ZnCu2Sc8 in C2/m was studied in r²SCAN, where its saturation magnetisation μ_0M_s equals 0.070 T and its Fermi-level spin polarization equals 15 %.
Within r²SCAN+U+rVV10, Cr2PbRb3Br9 in Cm is found to have a saturation magnetisation μ_0M_s of 0.19 T.
Within r²SCAN, NbNi15Cu4 in P4/mmm is found to have a saturation magnetisation μ_0M_s of 0.34 T and a Fermi-level spin polarization of -55 %.
RbPuAs2O8 in C2/m was studied in r²SCAN+U, where its saturation magnetisation μ_0M_s equals 0.16 T.
Within r²SCAN, Cr5AlSe8 in F-43m is found to have a saturation magnetisation μ_0M_s of 0.67 T.
Within r²SCAN, Fe5VZr4 in P4/mmm is found to have a saturation magnetisation μ_0M_s of 0.20 T and a Fermi-level spin polarization of 1 %.
Within r²SCAN+U, double perovskite MnCoY2O6 is found to have a saturation magnetisation μ_0M_s of 0.64 T.
Within r²SCAN+rVV10, SnSr3N in P63/mmc is found to have a saturation magnetisation μ_0M_s of 0.049 T and a Fermi-level spin polarization of -27 %.
Within r²SCAN+U+rVV10, VHI4 in C2/c is found to have a saturation magnetisation μ_0M_s of 0.10 T.
Within r²SCAN, Mg2Sc3 in R-3m is found to have a saturation magnetisation μ_0M_s of 0.083 T and a Fermi-level spin polarization of -20 %.
Within r²SCAN, Sn2CaF11 in Ibam is found to have a saturation magnetisation μ_0M_s of 0.051 T.
Np2O2BrCl in P4mm was studied in r²SCAN, where its saturation magnetisation μ_0M_s equals 0.79 T.
CrZr2B6 in P6/mmm was studied in r²SCAN, where its saturation magnetisation μ_0M_s equals 0.30 T and its Fermi-level spin polarization equals 52 %.
Within r²SCAN, Ir4NiMn3 in Pmmm is found to have a saturation magnetisation μ_0M_s of 0.40 T and a Fermi-level spin polarization of 26 %.
Within r²SCAN, PaK3F7 in Cm is found to have a saturation magnetisation μ_0M_s of 0.055 T.
In3UI7 in P1 was studied in r²SCAN+U, where its saturation magnetisation μ_0M_s equals 0.047 T.
Sn3Ni12Mn in P4/mmm was studied in r²SCAN, where its saturation magnetisation μ_0M_s equals 0.41 T and its Fermi-level spin polarization equals -50 %.
Mn3AlTe6 in Pm was studied in r²SCAN+rVV10, where its saturation magnetisation μ_0M_s equals 0.50 T and its Fermi-level spin polarization equals 100 %.
Within r²SCAN, Al3IrNi2Ti3 in P-62m is found to have a saturation magnetisation μ_0M_s of 0.15 T and a Fermi-level spin polarization of 38 %.
Within r²SCAN, Sn3Sc4Y2O2 in I4/mmm is found to have a saturation magnetisation μ_0M_s of 0.030 T and a Fermi-level spin polarization of -1 %.
VO2 in Pca21 was studied in r²SCAN+U, where its saturation magnetisation μ_0M_s equals 0.40 T.
Fr5Sb2Br12 in C2/m was studied in r²SCAN+rVV10, where its saturation magnetisation μ_0M_s equals 0.012 T and its Fermi-level spin polarization equals -38 %.
CrI2Br in C2/m was studied in r²SCAN+U+rVV10, where its saturation magnetisation μ_0M_s equals 0.27 T.
Within r²SCAN, GaGeV8S16 in P-4m2 is found to have a saturation magnetisation μ_0M_s of 0.13 T.
Within r²SCAN+U, RuCoPbO6 in P312 is found to have a saturation magnetisation μ_0M_s of 0.34 T and a Fermi-level spin polarization of 49 %.
Within r²SCAN, Zn16CrZr2 in R3m is found to have a saturation magnetisation μ_0M_s of 0.18 T and a Fermi-level spin polarization of 14 %.
Within r²SCAN+rVV10, ScSrAs in I4/mmm is found to have a saturation magnetisation μ_0M_s of 0.12 T and a Fermi-level spin polarization of 56 %.
AlNi5 in P-62m was studied in r²SCAN, where its saturation magnetisation μ_0M_s equals 0.36 T and its Fermi-level spin polarization equals -54 %.
Within r²SCAN, Ag3RhBa6 in P21/c is found to have a saturation magnetisation μ_0M_s of 0.012 T and a Fermi-level spin polarization of -2 %.
PdCo in Pmma was studied in r²SCAN, where its saturation magnetisation μ_0M_s equals 1.07 T and its Fermi-level spin polarization equals -61 %. In the lab, PdCo (Fm-3m) shows a saturation moment per atom of 1.16 μB (extrapolated to 0 K and infinite field, magnetic induction).
C20H22Cl2CuN2O2 in P-1 was studied in r²SCAN+rVV10, where its saturation magnetisation μ_0M_s equals 0.026 T.
Ag2EuCsTe4 in P4mm was studied in r²SCAN+rVV10, where its saturation magnetisation μ_0M_s equals 0.31 T and its Fermi-level spin polarization equals 74 %.